First-principles data

bare TiN(100) modified by 2:1 O-for-N replacement (2.8/nm²), recoil ejection of O from the surface, PKA: outermost O with 1 O–Ti bond to the surface, direction: outward normal, cell: 0.71 nm², temperature: 0 K | RPBE on r2SCAN geometries (remark: not checked against measurements) | single-point removal energy of neutral O with no geometry optimization 7.35 eV
baddeleyite-type hafnium(IV) oxide, V_O-Ba_Hf associate, charge -1, spin 1/2, on the O site with 3 Hf at a mean 2.08 Å, about C1 symmetry, nucleus: Ba with 8 O at 2.38 to 3.37 Å, part of the defect, 3.54 Å from the atom with the most spin | DD-PBE0 on HSE06 geometries (remark: the isotropic part lacks core polarization) | isotropic ¹³⁷Ba hyperfine coupling a 453 MHz | anisotropic ¹³⁷Ba hyperfine parameter b (A∥ = a + 2b) 46.8 MHz
SiH3CH3 adsorbed on Ni-terminated δ-Ni2Si(100) (axes b < a < c) precovered with 5.7 CO per nm², 1.05 nm² cell | RPBE//rev-vdW-DF2 (remark: the same calculation in rev-vdW-DF2 missed its lab check on clean surfaces; the layer rearranges into a higher form than its reference, and a lower one may exist) | Ead (negative = bound) -0.47 eV
nitrided SiO2 on the polar faces of 4H-SiC, Si atom (bonded to 3 O at 1.61 to 1.63 Å and 1 Si at 2.36 Å; 1.4 Å from the defect's centre; 3.5 Å into the amorphous SiO2 from the interface at the C face (000-1) of 4H-SiC) at an O vacancy (charge 0; 3.4 Å into the amorphous SiO2 from the interface at the C face (000-1) of 4H-SiC) in a stack | r2SCAN ΔSCF on HSE06 geometries (remark: atoms' shifts narrowly missed their lab check; one small model of the interface; the frozen core made Si's shifts 12% too large in test molecules; includes this model's interface dipole) | Si 2p CLS vs. the mean BE inside defect-free 4H-SiC 1.73 eV
gaseous CoCl(tmeda), name: chloro(tetramethylethylenediamine)cobalt | G0W0@ωB97X-D3(BJ)//ωB97X-D3(BJ) (remark: not checked against measurements) | IE of occupied level 25, numbered from the top with degenerate levels merged 15.8 eV | IE of occupied level 26, numbered from the top with degenerate levels merged 16.3 eV | IE of occupied level 27, numbered from the top with degenerate levels merged 16.9 eV | IE of occupied level 28, numbered from the top with degenerate levels merged 17.5 eV | IE of occupied level 29, numbered from the top with degenerate levels merged 19.7 eV | IE of occupied level 30, numbered from the top with degenerate levels merged 20.9 eV
C (space group Fd-3m), N on C's site next to Si on C's site, charge -1, Cs symmetry, local vibrational mode: the 2nd highest of 2 | HSE06 at r2SCAN's lattice | mode frequency (harmonic) 1401 cm⁻¹
clean Pt(111), N atom (bonded to 2 C and Hf, and to Pt of the surface; one of 3 alike) of intact adsorbed HfCp(NMe2)3, surface coverage 0.94 nm⁻² | PBEsol ΔSCF on r2SCAN+rVV10 geometries (remark: not checked against measurements) | core-level N 1s binding-energy shift (relative to N bonded to 2 C and Hf in gaseous HfCp(NMe2)3, a mean over 3 such atoms, after adding the adsorbate-free surface's work function) 1.68 eV
amorphous In-Ga-Zn oxide (In:Ga:Zn = 2:3:1), O atom (neighbours Zn at 1.88 Å (which has 4 O), In at 2.07 Å (5 O), In at 2.09 Å (6 O)), defect-free, quenched sample 4, 1 eV broadening, energy scale calibrated to ZnO's measured peak | r2SCAN with half a core hole (remark: such values missed their lab check; a learned potential made the glass) | O K-edge absorption onset at a cross section of 0.25 Mb 531.42 eV | centre of gravity of the oxygen K-edge X-ray absorption spectrum over 528–548 eV 538.69 eV | X-ray absorption peak energy Ep (O K edge, 1st of 4 peaks) 534.1 eV | O K-edge XAS peak position (peak 2 of 4) 537.4 eV | energy of the 3rd of 4 absorption maxima at the oxygen K edge 540.6 eV | photon energy of the 4th of 4 absorption maxima at the oxygen K edge 543.4 eV
bare Mo(110), C atom (bonded to N and 3 C; one of 2 alike) of intact adsorbed Mo(NtBu)2(NMe2)2, coverage 0.65 per nm² | r2SCAN on r2SCAN+rVV10 geometries (remark: at best metastable, as a reacted form is lower) | ground-state QTAIM charge of C 0.42 e | atoms-in-molecules (AIM) charge on C with the core vacancy present and its charge counted -0.66 e | number of electrons gained by the adsorbate on core-hole formation from Bader analysis, which overestimates the charge transfer 0.67
Hf at the (10-12)[1-210] symmetric tilt grain boundary of hcp Ru, solute swapped for a Ru atom 1.9 Å from the plane of the boundary, one per 0.69 nm² of boundary area | r2SCAN (remark: this method missed its lab check) | impurity segregation energy with respect to the substitutional position in bulk Ru (negative = attractive) -0.11 eV
(100) surface of LiF, top Li atom (originally bonded to 5 F) carrying 1 DME (DME = 1,2-dimethoxyethane), surface area of 1.18 nm² per cell | r2SCAN+rVV10 | net Bader charge on the Li atom 0.92 e | combined Bader charge of the ligands -0.01 e | outward movement of the Li atom 0.21 Å | length of the shortest bond between Li and a surface atom 2.00 Å | CN of Li to the surface (remaining bonds, excluding ligands) 5
third transition state of the Hf-O cleavage reaction in the aqueous etching of HfO2 by HF (modeled with the Hf(OH)3-OHf(OH)3 cluster), 1 further explicit water, etchant at 1 mol/L, a path on which the metal first binds the new group; at this point: Hf-O breaks | B3LYP-D4/C-PCM | internuclear distance of the scissile Hf–O bond to the leaving group 3.185 Å | imaginary-mode frequency νi (magnitude) 106 cm⁻¹
bilayer of GaSe-type GaInSe2 (Se-Ga-In-Se from the bottom) on SnSe2 midway between AbC AccA and AbC BaaB stacking, stacking listed bottom to top, anions in uppercase, layers strained to a common in-plane lattice constant | rev-vdW-DF2 (remark: not checked against measurements) | electrostatic potential of the top vacuum region relative to the bottom one -131.3 mV
amorphous Ga-Zn mixed oxide with a molar Ga-to-Zn ratio of 5:1, Zn atom (bonded to 4 O at 1.89 to 2.02 Å), sample 5, generated by quenching, no defect introduced | HSE06 on r2SCAN geometries (remark: such values missed their lab check; a learned potential made the glass) | ⁶⁷Zn C_Q 18.4 MHz
reaction SiH3Cl* → SiH3* + Cl* on Si-terminated NiSi2(111) precovered with 7.8 CO per nm², in-plane cell area 1.15 nm² | harmonic transition-state theory on r2SCAN+rVV10//rev-vdW-DF2 (remark: the same calculation in rev-vdW-DF2 missed its lab check on clean surfaces' barriers; the layer has a lower arrangement that the search missed; the surface itself rearranges; counts from the reactant's rearranged layer; the top may be too high, as its layer is in a higher form than the reactant's; the layer is metastable) | log10 of the unblocked reaction probability per gas-surface encounter at 300 °C (no blocking by the layer) -11.8
gaseous InFI2, name: fluorodiiodoindium | binary-encounter-Bethe (BEB) theory on G0W0 levels//ωB97X-D3(BJ) (remark: not checked against measurements) | total ionisation cross section σ_ion for 12 eV electrons 1.11 Å² | total ionisation cross section σ_ion for 15 eV electrons 3.62 Å² | total ionisation cross section σ_ion for 20 eV electrons 7.19 Å² | total ionisation cross section σ_ion for 30 eV electrons 11.5 Å² | total ionisation cross section σ_ion for 50 eV electrons 14.6 Å² | total ionisation cross section σ_ion for 70 eV electrons 15.0 Å²
gas-phase dissociative ionization e⁻ + RhCp(NCMe) → RhCp⁺ + MeCN + 2 e⁻, NCMe: acetonitrile | ωB97M-V//ωB97X-D3(BJ) (remark: not checked against measurements) | thermodynamic threshold (T = 0 K) 7.88 eV
reaction Al(C2H5)2(Cp)* → Al(C2H5)2* + (Cp)* on Al/Cu-terminated η2-CuAl(001) (axes b < c < a) | rev-vdW-DF2 (remark: this method missed its lab check) | transition-state level on the energy profile, with the gas-phase reactant as zero -1.35 eV
amorphous Hf2Si2O5N2, reaction Hf-O + H2 → Hf-H + H-O of one molecule with one Hf-O bond, at one 2.11 Å bond picked for a low product, with the attacked Hf bonded to 4 O and 2 N, and the leaving O to 3 Hf at angles of 91° and 122° to the bond | PBE0-D3(BJ) on r2SCAN+rVV10 geometries (remark: the same calculation in r2SCAN+rVV10 missed its lab check on reaction energies; a learned potential made the glass; other bonds change too; the search is unsure in glasses with a metal) | energy change on reaction, starting from the free gas and the gas-free glass (negative when favoured) -0.37 eV
O vacancy with added 2 Cl near the interface of SiO2 on Si(001) (model 2), 0.8 Å deep in Si, measured from interface 1 | TASK (remark: one site in one model; one charge is only metastable; the same calculation in HSE06 missed its lab check) | Et − Ev (+2/+1), Si -0.22 eV
gaseous PhNMe2, name: N,N-dimethylaniline | G0W0@ωB97X-D3(BJ)//ωB97X-D3(BJ) | IE of occupied level 7, numbered from the top with degenerate levels merged 13.4 eV | IE of occupied level 8, numbered from the top with degenerate levels merged 13.7 eV | IE of occupied level 9, numbered from the top with degenerate levels merged 14.2 eV | IE of occupied level 10, numbered from the top with degenerate levels merged 14.3 eV | IE of occupied level 11, numbered from the top with degenerate levels merged 15.3 eV | IE of occupied level 12, numbered from the top with degenerate levels merged 15.7 eV
hydroxylated α-Al2O3(0001), with 15.3 bridging OH per nm², O atom (in C5O5W; bonded to C; 2.8 Å above the adsorbate-free surface's top heavy atom; one of 4 alike) of the adsorbed product of the step W(CO)6 → W(CO)5* + CO, coverage 0.73 per nm² | r2SCAN ΔSCF on r2SCAN+rVV10 geometries (remark: its lab check passed, but had no case like this; the product may have lower forms) | O 1s BE (vs. E_vac of the adsorbate-free surface, one-point calibration to experiment) 537.61 eV | O 1s core-level shift with respect to the substrate line 3.37 eV | initial-state term of ΔEB(O 1s) relative to the substrate line 3.58 eV | final-state relaxation term in BE(O 1s) − BE(substrate O 1s) -0.21 eV
gas-phase silylation Pt(CH3)2(1,5-C8H12) + Si2Cl6 → Pt(SiCl3)(CH3)(1,5-C8H12) + SiCl3CH3, cod: 1,5-cyclooctadiene | PW6B95-D3(BJ)//ωB97X-D3(BJ) (remark: not checked against measurements; part of the path wasn't followed, so the barrier may be higher) | ΔHTS (298 K, singlet, step 1 of 2, vs. separated reactants) 103.1 kJ/mol
amorphous SiO2 with 4.1 OH per nm², reaction O-H* + O-Co(iPr-amd)* → (O)2Co* + HiPr-amd (later ligand exchange; following O-H* + Co(iPr-amd)2 → O-Co(iPr-amd)* + HiPr-amd; the grafted Co is bonded to one O of the surface; iPr-amd = N,N'-diisopropylacetamidinato), 1.45 nm² cell | HSE06-D3(BJ)//r2SCAN+rVV10 (remark: r2SCAN+rVV10 missed its lab check on barriers; a spin crossing wasn't calculated; may be largely strain; one patch of a glass that a learned potential made; the reference surface isn't in its lowest form) | activation barrier relative to the start of the reaction pathway 0.05 eV | energy barrier of the reverse surface reaction, from adsorbed products 0.83 eV | ΔE‡_overall, largest rise from any state to a subsequent one, desorption step included 2.41 eV
tungsten-doped Zn2SnO4 (P4122) (W on 6.25% of Sn sites, 7.7 × 10²⁰ W atoms per cm³), neutral dopants in a periodic supercell, undoped r2SCAN lattice parameters, without SOC | LAK on r2SCAN geometries (remark: not checked against measurements; dopant states pin the Fermi level, so the carrier count is an estimate) | EF relative to the CB edge 0.804 eV
added Pb atom in a-SiN:H (H content 20 at.%), charge state +4, averaged over the lowest-energy site in each cell | r2SCAN (remark: the glass is a bond-switching model; the guest binds to a flaw of the glass in some cells) | net atomic charge of Pb from Bader analysis 1.30 e | total magnetisation 0.0 μB
hydrogen abstraction from N2H4* by acac*, yielding NH2NH* and Hacac*, on Rh(100), Hacac: acetylacetone (enol), acac: acetylacetonate | harmonic transition-state theory on rev-vdW-DF2 (remark: this method missed its lab check on barriers) | log10 of the reverse rate constant in s⁻¹ at 300 °C, per site at unit coverages 6.5
clean silicon (001) 2×1 surface under an equibiaxial in-plane strain of +3.0%, neutral Al atom on Si's site, A = 2.51 nm² per surface cell | rev-vdW-DF2//r2SCAN+rVV10 (remark: r2SCAN+rVV10 missed its lab check; a bare dimer is flat rather than buckled in some state; a structure isn't fully relaxed; its electronic state is in doubt; on this stretched face a flat dimer may be lower; the reference has a trapped carrier, so it depends on that one's depth) | ΔE_seg (L9 → L2), <0 favourable -0.56 eV | segregation energy to the 6th atomic layer from the 9th (negative = energetically favored) -0.03 eV
interstitial H near the interface of pseudomorphic Si on Si0.75Ge0.25(001), 6.8 Å into the Si from interface 1, bonded to 2 Si at charge +1, bonded to 1 Si at charge -1, Fermi level at the VBM of Si0.75Ge0.25, against H2 molecules | r2SCAN (remark: one site in one model; not checked against measurements) | ΔEf, charge state 0 1.63 eV | ΔEf, charge state -1 1.96 eV
wurtzite AlN with Si on 6.25% of the cation sites and compensating vacancies on 2.08% of the cation sites, (0001) film at -3% biaxial strain, one quasi-random Al44Si3N48 cell | LDA (remark: the same calculation in HSE06 missed its lab check) | calculated electronic band gap (counting any defect levels) 2.9 eV
divanadium nitride (space group P-31m), vacancy-assisted Ge migration, substituting for V, as a complex with a vacant V site | optB86b-vdW on r2SCAN geometries (remark: the same calculation in r2SCAN missed its lab check) | extrinsic diffusion activation energy (fixed vacancy concentration) 2.19 eV
Ge(111) with one H bonded to every outermost Ge atom, etch step (*Ge)SiCl3 + H(g) → *Ge• + SiHCl3(g) (H• breaking the last Si-Ge back bond, from the Si side), surface area of 1.25 nm² per cell | HSE06-D3(BJ)//r2SCAN+rVV10 with a CCSD(T) cluster correction (remark: not checked against measurements) | ΔE_rxn (separated reactants → separated products) -0.87 eV | reaction energy from the separated reactants to the adsorbed products, before desorption -1.29 eV | product desorption energy 0.42 eV